Within GGA-PBEsol, a neutral As-site vacancy (VAs) (next to 2 Al and 2 Ga) in GaAl4As5 in Imm2 (simulation box of 30 atoms) is found to have a mean outward NN displacement Δr around the defect of -0.275 Å and a largest atomic shift in the host crystal of 0.337 Å. A neutral Hf-site vacancy (VHf) in tetragonal HfH2 (simulation box of 48 atoms) was studied in r²SCAN, where its mean outward NN displacement Δr around the defect equals 0.012 Å and its largest atomic shift in the host crystal equals 0.060 Å. Within LDA, neutral P on the In site (PIn) in Pt10In2AsP in Pmmm (simulation box of 28 atoms) is found to have a mean outward NN displacement Δr around the defect of -0.026 Å and a largest atomic shift in the host crystal of 0.078 Å. Within GGA-PBE, a neutral Te-site vacancy (VTe) in TeSe5 in P1 (simulation box of 30 atoms) is found to have a mean outward NN displacement Δr around the defect of -0.284 Å and a largest atomic shift in the host crystal of 0.377 Å. A neutral Se-site vacancy (VSe) in 1T-HfSe2 (+0.8% biaxial strain in the (0001) plane, 27-atom supercell) was studied in PBE+D3(BJ), where its mean outward NN displacement Δr around the defect equals 0.316 Å and its largest atomic shift in the host crystal equals 0.317 Å. Within GGA-PBEsol, a neutral Al-site vacancy (VAl) in Fe3Al in Fm-3m (simulation box of 32 atoms) is found to have a mean outward NN displacement Δr around the defect of -0.202 Å and a largest atomic shift in the host crystal of 0.202 Å. A neutral B-site vacancy (VB) (site 2 of 2) in Al2B3N5 in C2 (simulation box of 30 atoms) was studied in GGA-PBEsol, where its mean outward NN displacement Δr around the defect equals 0.213 Å and its largest atomic shift in the host crystal equals 0.269 Å. Within GGA-PBEsol, a neutral Sn vacancy in MgSn2Br6 in P-31m (27-atom cell) is found to have a mean outward NN displacement Δr around the defect of -0.039 Å and a largest atomic shift in the host crystal of 0.475 Å. A neutral H vacancy in H2NiO2 in P-3m1 (under +0.75% of biaxial strain in the (0001) plane, 45-atom cell) was studied in rev-vdW-DF2, where its mean outward NN displacement Δr around the defect equals 0.046 Å and its largest atomic shift in the host crystal equals 0.442 Å. A neutral Ga-on-In antisite (site 1 of 2) in In2Ga2Al3Sb7 in Cm (42-atom cell) was studied in r²SCAN, where its mean outward NN displacement Δr around the defect equals -0.132 Å and its largest atomic shift in the host crystal equals 0.156 Å. Within r²SCAN, a neutral In-on-Al antisite in InAl2Sb3 in I-4m2 (30-atom cell) is found to have a mean outward NN displacement Δr around the defect of 0.126 Å and a largest atomic shift in the host crystal of 0.130 Å. A neutral In-site vacancy (VIn) in ZnIn2S4 in Fd-3m (simulation box of 28 atoms) was studied in LDA, where its mean outward NN displacement Δr around the defect equals -0.112 Å and its largest atomic shift in the host crystal equals 0.256 Å.